First-principles data

We ran r²SCAN+rVV10 on an inhibitor layer of trimethoxy(propyl)silane (bound by Si(nPr)(OMe)3 + H* → SiC5H13O2* + CH4O) on amorphous WO3 with 4.1 OH/nm² (model of the native oxide on W) (1.46 nm² cell) (remark: this method missed its lab check on layers' densities and losses; one patch of a glass that a learned potential made) and found that its saturation coverage (until sites run out or further molecules gain over 1.0 eV less than the first) is 2.0 molecules per nm². When bis(ethylcyclopentadienyl)ruthenium adsorbed on a-Al2O3 (7.2 OH/nm²) (1.11 nm² cell) is calculated with transition-state theory on rev-vdW-DF2//r²SCAN+rVV10 (remark: not checked against measurements; includes a surface proton's move; one patch of a glass that a learned potential made; the slab has a lower form), the Arrhenius activation energy of molecular desorption (250 °C) is 0.88 eV, the log10 of the rate constant of molecular desorption in s⁻¹ (150 °C) is 7.3, the log10 of the rate constant of molecular desorption in s⁻¹ (250 °C) is 9.4, the log10 of the rate constant of molecular desorption in s⁻¹ (350 °C) is 10.7 and the log10 of the rate constant of molecular desorption in s⁻¹ (450 °C) is 11.6. When the Pt interstitial in 4H-silicon carbide (net spin 0 μB at charge 0 and 1 μB at charge -1) is calculated with DFT-r2SCAN (remark: such barriers missed their lab check, and real ones can be far lower), the classical capture barrier from the configuration-coordinate curves (electron capture at charge 0) is 0.06 eV. When the reaction O-H* + Ru(tmm)(CO)3 → O-Ru(CO)3(tmm·H)* (Ru(tmm)(CO)3 = tricarbonyl(trimethylenemethane)ruthenium) at a full inhibitor layer of aniline (bound by aniline → C6H6N* + H*; 1.4 per nm²) on dehydrated amorphous SiO2 with 1.4 free OH groups per nm² and strained, exposed Si atoms (1.45 nm² cell) is calculated with optB88-vdW//r²SCAN+rVV10 (remark: not checked against measurements; a higher saddle may lie on the way; an unconfirmed saddle; one patch of a glass that a learned potential made; the slab has a lower form), the transition-state energy (relative to the separated reactants) is 0.31 eV, the activation barrier (from the adsorbed state) is 1.17 eV and the shift of the transition-state energy by the inhibitor (inhibited less uninhibited surface, each at its best site) is 0.36 eV. When the etch step *AsH2 + *AsH → *As + AsH3(g) (AsH3 forming from AsH2 and a neighbouring AsH; once the site has reacted with 3 HF) on bare In0.5Ga0.5As(110) surface (1.46 nm² cell) is calculated with HSE06-D3(BJ)//r²SCAN+rVV10 (remark: not checked against measurements; a higher saddle may lie on the way; the alloy is an ordered stand-in; the initial surface may have a lower form; the saddle covers only a later part of the step; the saddle covers only part of the step), the reverse barrier (from the adsorbed products) is 0.21 eV. When the reaction Ir(EtCp)(CO)2(g) → Ir(s) + 23/4 C(s) + CO2(g) + 9/4 CH4(g) is calculated with r²SCAN+rVV10//rev-vdW-DF2 (remark: this method missed its lab check, putting depositions too far uphill), the electronic reaction energy is -3.87 eV, the reaction free energy with each gas at 1 bar (200 °C) is -5.07 eV, the reaction free energy with each gas at 1 bar (300 °C) is -5.30 eV and the reaction free energy with each gas at 1 bar (400 °C) is -5.51 eV. We ran optB88-vdW//rev-vdW-DF2 on Mo(OH)Cl4/Mo(111) (remark: the same calculation in rev-vdW-DF2 missed its lab check; some starts fell apart, so it may be short-lived) and found that its formation energy (against Mo(s), HCl(g), H2O(g) and H2(g)) is -7.78 eV. When the aqueous cleavage of the Si-O bond of Si(OH)2-O in the ring Si(OH)2O(Si(OH)2O) (a cluster model of strained SiO2) by water (helped by H3PO4) (3 further explicit waters, etchant at 1 mol/L, associative path) is calculated with r²SCAN-D4/SMD//B3LYP-D4 (remark: this method missed its lab check; the change with temperature is unreliable), the log10 of the Eyring rate per bond in s⁻¹ (80 °C, 1 mol/L of etchant) is 8.0 and the log10 of the Eyring rate per bond in s⁻¹ (160 °C, 1 mol/L of etchant) is 6.7. We ran B3LYP-D4/C-PCM on In–O bond cleavage in the indium silicate cluster model [In(OH)3–OSi(OH)3]⁻ by aqueous H3PO4 (3 further explicit waters, etchant at 1 mol/L, a path on which the metal first binds the new group) (remark: this method missed its lab check; the metal has fewer neighbors than in many solids, so may react far more easily than its film; the metal may hold too few waters; ωB97M-V's barriers on metals are below measured ones; forms with a further bridge, which can be much lower, were left out) and found that its Gibbs energy rise at 25 °C (between the two points that set ωB97M-V's barrier) is 24.4 kJ/mol. When the gas-phase reaction Nb(OMe)5 + H2O → Nb(OH)(OMe)4 + MeOH is calculated with transition-state theory on r²SCAN-D4//PBE0-D3(BJ) (remark: not checked against measurements; the saddle lies below the separated products; the reactants first form a complex; the barrier from the reactants' complex may be much higher), the log10 of the rate per molecule in s⁻¹ under 100 Pa of the co-reactant (200 °C) is 4.4, the log10 of the rate per molecule in s⁻¹ under 100 Pa of the co-reactant (300 °C) is 3.9 and the log10 of the rate per molecule in s⁻¹ under 100 Pa of the co-reactant (400 °C) is 3.6. When gaseous SiMe(OMe)3 (name: trimethoxy(methyl)silane) is calculated with ωB97X-D3(BJ), the Hirshfeld charge on the Si atom is 0.51 e, the Hirshfeld charge on the methyl ligand is -0.07 e and the Hirshfeld charge on each methoxo ligand is -0.15 e. When a Zn atom (bonded to 4 O; 2.85 Å from the defect) at interstitial H (charge +1; as a hydroxyl; nearest metals Zn at 2.5 Å, Zn at 2.6 Å, In at 2.7 Å, Zn at 2.9 Å and Zn at 3.0 Å) in amorphous InGaZnO4 (cooled at 3 K/ps) is calculated with LAK on r²SCAN geometries (remark: such values missed their lab check; a learned potential made the glass), the quadrupole coupling C_Q of ⁶⁷Zn is 28.2 MHz. When the gas-phase reaction Co(Me-amd)2 → Co(CH3NC(CH3)N)(Me-amd) + CH3 (Me-amd: N,N'-dimethylacetamidinate) is calculated with PBE0-D3(BJ) (remark: not checked against measurements; a ground state's spin is unsure), the reaction enthalpy at 298 K is 317.2 kJ/mol and the reaction entropy at 298 K and 1 bar is 145 J/(mol K). When an extra Cu atom in amorphous Si2N2O (charge 0, mean over cells) is calculated with HSE06 on r²SCAN geometries (remark: not checked against measurements; a learned potential made the glass; charge or spin leaves the guest in some cells; the guest binds to a flaw of the glass in some cells), the barrier to migrate 10 Å from its lowest site is 1.83 eV. We ran ωB97X-D3(BJ) on gaseous Rh(MeCp)(CO)2⁻ (doublet, anion of: dicarbonyl(methylcyclopentadienyl)rhodium) and found that its shortest Rh-C distance (center to ligand) is 1.842 Å, its longest Rh-C distance (center to ligand) is 2.539 Å, its C-Rh-C angle is 95 degrees, its smallest C-Rh-MeCp angle is 130 degrees and its largest C-Rh-MeCp angle is 134 degrees. When gaseous MoH2F4 (name: tetrafluorodihydridomolybdenum) is calculated with ωB97M-V//ωB97X-D3(BJ), the F 2p share of the orbital emptied by vertical ionization is 36 %, the Mo 4d share of the orbital emptied by vertical ionization is 32 %, the H 1s share of the orbital emptied by vertical ionization is 28 % and the root-mean-square radius of the orbital emptied by vertical ionization is 1.6 Å. We ran HSE06 (partly with r²SCAN force constants) + T-matrix and Boltzmann transport on In-site Li in zincblende indium arsenide [F-43m, No. 216] (charge -2, no free-carrier scattering) (remark: the same calculation in r2SCAN missed its lab check on dopants that give free carriers; the defect's scattering is probably a little low; the change in the bonds probably reaches beyond the atoms calculated) and found that its lattice thermal conductivity at 300 K (1e17 defects/cm³) is 27.2 W/(m K), its lattice thermal conductivity at 300 K (1e18 defects/cm³) is 26.8 W/(m K), its lattice thermal conductivity at 300 K (1e19 defects/cm³) is 23.8 W/(m K), its lattice thermal conductivity at 300 K (1e20 defects/cm³) is 13.9 W/(m K) and its lattice thermal conductivity at 300 K (1e21 defects/cm³) is 5.62 W/(m K). When an In atom (bonded to 5 O; 3.14 Å from the defect) at an O vacancy (charge 0; the missing O was bonded to 2 In and 1 Ga; nearest metals Ga at 1.6 Å, In at 1.8 Å, In at 1.9 Å, In at 3.1 Å and Ga at 3.3 Å) in amorphous oxide with a metal composition of In:Ga:Zn = 4:2:3 is calculated with HSE06 on r²SCAN geometries (remark: such values missed their lab check, which had only other elements; a learned potential made the glass), the quadrupole coupling C_Q of ¹¹⁵In is 215 MHz. We ran B2GP-PLYP-D3(BJ)//ωB97X-D3(BJ) on the gas-phase dissociative electron attachment e⁻ + AlH2(OtBu) → AlH(OtBu)⁻ + H (remark: not checked against measurements) and found that its thermochemical threshold energy at 0 K is 2.48 eV. When an adlayer of N(CH3)2 on Al/Ni-terminated NiAl(110) (0.94 nm² cell) is calculated with r²SCAN+rVV10//rev-vdW-DF2 (remark: not checked against measurements), the mean formation energy per adsorbate (1.1 per nm², against CH4(g), NH3(g) and H2(g)) is 1.70 eV, the mean formation energy per adsorbate (2.1 per nm², against CH4(g), NH3(g) and H2(g)) is 1.71 eV, the mean formation energy per adsorbate (3.2 per nm², against CH4(g), NH3(g) and H2(g)) is 1.73 eV, the mean formation energy per adsorbate (4.3 per nm², against CH4(g), NH3(g) and H2(g)) is 1.80 eV and the mean formation energy per adsorbate (5.3 per nm², against CH4(g), NH3(g) and H2(g)) is 1.98 eV. When an O dangling bond (backed by three Hf) with added H near the interface of amorphous HfO2 on monolayer MoS2 (2.0 Å into the amorphous HfO2 from interface 1) is calculated with r²SCAN+rVV10 (remark: one site in one model; the carrier is trapped on other atoms nearby; a lower structure may be missing; not checked against measurements), the binding energy (positive if bound) relative to a free H atom (charge 0 before and after) is 4.55 eV and the binding energy (positive if bound) relative to a free H atom (Fermi level at the VBM of monolayer MoS2) is 4.55 eV. We ran r²SCAN+rVV10 on a slab model of the antipolar orthorhombic Pbca ZrO2 (010) surface (free-standing, 6 cation layers) (indexed on a 10.1 × 5.3 × 5.1 Å cell, at +1.5% biaxial strain, bare) (remark: not checked against measurements; the k-mesh can miss a band edge) and found that its ionisation energy (mean of both faces) is 8.11 eV, its electron affinity (mean of both faces) is 4.49 eV and its calculated band gap (counting any surface states) is 3.63 eV. When Ga-site K in wurtzite gallium nitride [P63mc, No. 186] (in its lowest form at each charge) is calculated with DFT-HSE06 (remark: the spin is unsure; not checked against measurements), the transition level above the valence band top at a hydrostatic volume change of -1.5% (0/-1) is 1.187 eV, the transition level above the valence band top at a hydrostatic volume change of +1.5% (0/-1) is 1.190 eV, the transition level above the valence band top at -2% biaxial strain in the (001) plane (0/-1) is 1.144 eV, the transition level above the valence band top at +2% biaxial strain in the (001) plane (0/-1) is 1.079 eV, the transition level above the valence band top at -1% strain under uniaxial stress along [100] in the most favourable orientation (0/-1) is 1.140 eV and the transition level above the valence band top at +1% strain under uniaxial stress along [100] in the most favourable orientation (0/-1) is 1.158 eV. We ran transition-state theory on rev-vdW-DF2//r²SCAN+rVV10 on the reaction N-H* + Ru(EtCp)(NC4H4) → N-Ru(EtCp)* + pyrrole (Ru(EtCp)(NC4H4) = (ethylcyclopentadienyl)(pyrrolyl)ruthenium) on AlN(0001) fully covered by NH2 and NH3 in a 3:1 ratio, one per top Al site (1.00 nm² cell, gas at 10 Pa) (remark: this method missed its lab check on sticking probabilities; a higher saddle may lie on the way; other bonds change too; the polar slab has an unscreened field) and found that its log10 of the net rate per site in s⁻¹, ignoring competing reactions (150 °C) is -18.3, its log10 of the net rate per site in s⁻¹, ignoring competing reactions (250 °C) is -14.9, its log10 of the net rate per site in s⁻¹, ignoring competing reactions (350 °C) is -12.5 and its log10 of the net rate per site in s⁻¹, ignoring competing reactions (450 °C) is -10.8.